Calculated properties

[GGA-PBEsol] SnZn₄Se₅ [Imm2], +1% (001) biaxial strain: E_strained − E_unstrained = 0.756 meV/atom, average in-plane stress (tensile positive) = 0.488 GPa
[r²SCAN] KGaO₂ [Pna2₁], fixed KAlO₂ cell: mean nearest-neighbor separation = 1.996 angstrom, average distance from the Ga site to its 4 nearest neighbors = 1.826 angstrom
[HSE] Cu₆SnWSe₄S₄ [Imm2], (010) in-plane biaxial strain of +2.4%, no out-of-plane cell relaxation: calculated smallest valence-to-conduction band gap at the same k-point = 1.319 eV, E_strained − E_unstrained = 8.750 meV/atom, average in-plane stress (tensile positive) = 2.558 GPa
[HSE12s] TaNiIr₂ [I4̄m2]: lowest zone-centre optic mode frequency (negative when imaginary) = 68.06 cm-1